## reduced-density amorphous InGaZnO4 (ρ = 5.24 g cm⁻³), Ga atom (bonded to 4 O; 3.41 Å from the defect) at interstitial H (charge +1; as a hydroxyl; nearest metals Ga at 2.4 Å, Zn at 2.5 Å, Ga at 2.7 Å, Ga at 3.4 Å and Zn at 3.5 Å)
DFT-r2SCAN results
remark: such values missed their lab check; a learned potential made the glass
C_Q (e²qQ/h) of ⁷¹Ga: 15.2 MHz
EFG asymmetry parameter η: 0.76